Computed values

r2SCAN predicts that a neutral vacancy on the O sublattice in BiHfTaO6 (space group Pna21) (O-rich) has a defect formation enthalpy ΔHf of 5.17 eV.
r2SCAN+rVV10 predicts that CuTaO3 (space group R-3c) has a density of 8.90 g/cc, a ΔE vs. competing phases of 76 meV atom⁻¹ and a cohesive energy Ec of 6.48 eV per atom.